With MACE-MPA-0 (machine-learned potential), we obtain for Na2TiMoO6 [P4/mmm] a lowest optical phonon at the zone centre (negative if imaginary) of -214.5 cm⁻¹.